Q: What does DFT-HSE06 give for N_As–v_Ga in zinc-blende GaAs (space group #216) (charge -2, spin 1/2, about C1 symmetry, nucleus: As with 4 Ga at 2.45 to 2.50 Å, 4.16 Å from the atom with the most spin) (remark: the isotropic part lacks core polarization; in a test radical the isotropic part was over 25% off the all-electron value)?
A: The ⁷⁵As isotropic hyperfine coupling constant a_iso is 23.8 MHz and the axial hyperfine interaction parameter b for ⁷⁵As (where A∥ = a + 2b) is 16.7 MHz.

Q: What does HISS give for an O vacancy with added S near the interface of amorphous HfO2 on amorphous In3GaZn2O8 (0.1 Å into the amorphous HfO2 from interface 1) (remark: one site in one model; not checked against measurements)?
A: The Eb(S) at constant q = 0 (vs. free S atom, Eb > 0 means bound) is 4.94 eV.

Task: estimate the PBE0-D3(BJ)//ωB97X-D3(BJ) result for dissociative ionization of gaseous W(CO)3(NH3) by electron impact to give W(CO)2(NH3) + CO⁺ + 2 e⁻ (remark: not checked against measurements).
Answer: thermochemical onset at 0 K 17.08 eV

Task: estimate the ωB97M-V//ωB97X-D3(BJ) result for the gas-phase ion-pair formation e⁻ + ZrMeF → ZrF⁺ + CH3⁻ + e⁻ (remark: not checked against measurements; a ground state's spin is unsure).
Answer: thermochemical onset at 0 K 9.61 eV

Q: What does RPBE on r2SCAN geometries give for Ni substituting for Ag at the (111) coherent twin boundary in Ag (space group #225) (remark: not checked against measurements)?
A: The E_seg at the site nearest the fault plane, negative for binding is 0.015 eV and the minimum segregation energy among sites near the fault, negative if attractive is 0.008 eV.

Task: estimate the PBE0-D3(BJ)//ωB97X-D3(BJ) result for the gas-phase dissociation AuMe(CO) → AuMe + CO (remark: not checked against measurements).
Answer: BDE at 0 K 1.58 eV

Task: estimate the r2SCAN+rVV10 result for the reaction B-O + HCl → B-Cl + H-O of one molecule with one B-O bond in borophosphosilicate glass with three B and two P to 14 Si (modelled as Si28B6P4O75) (at one 1.37 Å bond picked for a low transition state, with the attacked B bonded to 3 O, and the leaving O to 1 B and 1 Si at an angle of 118° to the bond, at the transition state) (remark: the glass is a bond-switching model; the attacked bond doesn't fully break).
Answer: imaginary frequency ωi of the unstable mode in an otherwise rigid glass 549 cm-1, internuclear distance r between the attacked boron and the leaving oxygen 1.52 Å, r(B_attacked–Cl_molecule) 2.28 Å, distance of the transferred hydrogen atom from the molecule's chlorine atom 1.72 Å and r(leaving O···transferred H) 1.10 Å

Q: What does PBEsol ΔSCF on r2SCAN+rVV10 geometries give for an O atom (bonded to 3 Rh of the surface; one of 2 alike) of the adsorbed product of the step O2 → O* + O* (O2 dissociates at its O-O bond) on clean Rh(111) surface (coverage 1.01 per nm²) (remark: the product may have lower forms)?
A: The O 1s BE (vs. EF, one-point calibration to experiment) is 530.15 eV.

Task: estimate the DD-PBE0 on r2SCAN geometries result for an Ag atom dissolved interstitially in amorphous SiO2 (Fermi level at mid-gap) (remark: not checked against measurements; a learned potential made the glass).
Answer: preferred charge state 1 e

Task: estimate the DFT-r2SCAN result for MoSi2 (space group #139) (C11b structure, in tension along [101], other stresses relaxed) (remark: past the first instability in r2SCAN).
Answer: deformation energy ΔE at 12.5% strain in tension 230.9 meV atom⁻¹, deformation energy ΔE at 15% strain in tension 305.5 meV atom⁻¹ and deformation energy ΔE at 17.5% strain in tension 379.8 meV atom⁻¹

Task: estimate the r2SCAN-D4//ωB97X-D3(BJ) result for the gas-phase ligand exchange Nb((CH3)3CN)(N(CH3)2)3 + SiH2Cl2 → Nb((CH3)3CN)(N(CH3)2)2Cl + SiH2ClN(CH3)2 (remark: not checked against measurements).
Answer: enthalpy of the singlet transition state relative to the separated reactants at 298 K 1.5 kJ/mol

Task: estimate the DLPNO-CCSD(T)/CBS//B3LYP-D4 plus ωB97M-V/SMD solvation result for the process SiF3(SiH3) + H2O2 → SiF3(OSiH3) + H2O in the aqueous phase (undissociated molecules at 1 mol/L in pure water, no explicit solvent) (remark: checked against only a few measurements).
Answer: ΔG_rxn at 25 °C -548.0 kJ/mol

Task: estimate the DD-PBE0 on HSE06 geometries result for Ge on Al's site next to a vacancy of Al in alpha-Al2O3 (space group R-3c) (charge -1, spin 1/2, about C1 symmetry, nucleus: O with 4 Al at 1.87 to 2.02 Å, 2.5 Å from the atom with the most spin).
Answer: isotropic part of the ¹⁷O hyperfine tensor -17.2 MHz, anisotropic ¹⁷O hyperfine coupling constant b (A∥ = a + 2b) -15.7 MHz, ¹⁷O NQCC -1.17 MHz and Voronoi spin population of the atom 0.086 electrons

Task: estimate the r2SCAN ΔSCF on r2SCAN+rVV10 geometries result for a C atom (bonded to 3 H and Al; one of 2 alike) of intact adsorbed AlHMe2 on OH-terminated α-cristobalite SiO2(101) bearing 4.9 single Si–OH groups per square nanometer (coverage 0.61 per nm²) (remark: not checked against measurements).
Answer: core-level C 1s binding-energy shift (relative to C bonded to 3 H and Al in gaseous AlHMe2) -1.02 eV, initial-state part of the C 1s shift (relative to C bonded to 3 H and Al in gaseous AlHMe2) -0.27 eV and final-state (screening) part of the C 1s shift (relative to C bonded to 3 H and Al in gaseous AlHMe2) -0.75 eV

Task: estimate the RPBE ΔSCF on r2SCAN+rVV10 geometries result for a surface Ni atom (bonded to 6 Al and 4 Ni, and to N of the adsorbate; 0.1 Å below the adsorbate-free surface's top heavy atom) beside intact adsorbed NH on clean NiAl(110) surface (coverage 1.08 per nm²) (remark: its lab check passed, but had no case like this).
Answer: Ni 2p3/2 BE (vs. EF, one-point calibration to experiment) 852.64 eV and Ni 2p3/2 chemical shift referenced to the substrate's own Ni 2p3/2 line -0.23 eV

Task: estimate the r2SCAN+rVV10 result for Be-doped, O-deficient tetragonal Hf0.5Zr0.5O2 (P42/nmc) with Be on 3.12% of cation sites and compensating vacancies on 1.56% of O sites (clamped to the polar phase's (001) plane at -2% biaxial strain, in its own lowest orientation, one quasi-random Zr16Hf15BeO63 cell).
Answer: CN_eff(Be) 3.9, average bond length of Be 1.659 Å, CN_eff(Hf) 6.7, average bond length of Hf 2.124 Å, CN_eff(Zr) 6.7 and average bond length of Zr 2.138 Å

Q: What does r2SCAN+rVV10 give for a freestanding (111)-oriented monoclinic HfO2 (P21/c) thin film with a thickness of 2 cation layers (with 4 H2O taken up on each face per 49 Å² cell) (remark: not checked against measurements; sensitive to the arrangement of H; the k-mesh can miss a band edge)?
A: The IP (average of both sides) is 6.49 eV, the mean of the top- and bottom-surface EAs is 1.40 eV and the theoretical Eg (counting any surface states) is 5.08 eV.

Q: What does r2SCAN+rVV10 give for perovskite SrTiO3:Ca (4 Ca_Sr per 8 f.u.) (one quasi-random cell, (110) film clamped to the lattice of SrRuO3, space group P1) (remark: not checked against measurements; functionals give different space groups; for one orientation of the dopants)?
A: The CN_eff(Ca) is 8.2, the max. Ca displacement from ideal site is 0.48 Å, the average Ti bond length is 1.945 Å, the length of the shortest bond to any titanium atom is 1.816 Å, the CN_eff(Ti) is 5.5 and the max. Ti displacement from ideal site is 0.19 Å.

Task: estimate the r2SCAN+rVV10 result for a rutile cell of 12 TiO2 formula units with 2 Ti replaced with Ga and 1 O atom removed (lowest arrangement found, stress-free, space group Pmm2) (remark: not checked against measurements).
Answer: average Ti bond length 1.947 Å, length of the shortest bond to any titanium atom 1.817 Å, CN_eff(Ti) 5.8, max. Ti displacement from ideal site 0.39 Å, average Ga bond length 1.909 Å and length of the shortest bond to any gallium atom 1.868 Å

Q: What does r2SCAN+rVV10//rev-vdW-DF2 give for CH3C(CH2)CH3* → CH3C(CH2)CH2* + H* on Al/Rh-terminated RhAl(110) (remark: the same calculation in rev-vdW-DF2 missed its lab check)?
A: The energy barrier for the surface reaction from the adsorbed initial state is 0.72 eV and the apparent activation energy relative to the gas-phase reactant is -0.38 eV.

Q: What does ωB97M-V//PBE0-D3(BJ) give for the gas-phase reaction Ir(thd)(chd) → Ir(thd) + chd (chd: 1,3-cyclohexadiene, thd: 2,2,6,6-tetramethyl-3,5-heptanedionato) (remark: not checked against measurements)?
A: The bond dissociation enthalpy, ΔH_298 is 403.9 kJ/mol, the reaction free energy at 298 K and 1 bar is 345 kJ/mol, the reaction free energy at 500 K and 1 bar is 303 kJ/mol and the reaction free energy at 700 K and 1 bar is 261 kJ/mol.

Q: What does PBE0-D3(BJ)//ωB97X-D3(BJ) give for the loss of F⁻ from TiF4(AsH3) on gas-phase electron attachment to leave neutral TiF3(AsH3) (remark: not checked against measurements)?
A: The thermochemical onset at 0 K is 2.19 eV.

Q: What does DFT-HSE06 give for the (100) twin boundary in monoclinic ZrO2 (remark: not checked against measurements)?
A: The grain boundary formation energy is 0.067 J/m².

Q: What does PBEsol on HSE06 geometries give for W on Ga's site with added H (charge +3; spin moment 1 μB; 2.7 Å into the amorphous InGa3Zn2O8 from the interface; nearest its centre are H at 1.6 Å, W at 1.6 Å and O at 2.0 Å) in a stack of amorphous Al2O3/amorphous InGa3Zn2O8 heterostructure (remark: atoms' shifts narrowly missed their lab check; one small model of the interface; includes a wider rearrangement of the stack; a lower structure may be missing)?
A: The change in initial-state In 3d binding energy caused by the defect at one atom 3.1 Å from its centre is 0.75 eV, the change in initial-state Ga 2p binding energy caused by the defect at one atom 3.2 Å from its centre is 0.63 eV, the change in initial-state O 1s binding energy caused by the defect at one atom 3.3 Å from its centre is 0.70 eV, the change in initial-state O 1s binding energy caused by the defect at one atom 3.4 Å from its centre is 0.49 eV, the change in initial-state O 1s binding energy caused by the defect at one atom 3.6 Å from its centre is 1.10 eV and the mean initial-state Zn 2p core-electron binding energy shift (ΔCEBE) induced by the defect on 2 atoms lying 3.9 Å from its centre is 0.42 eV.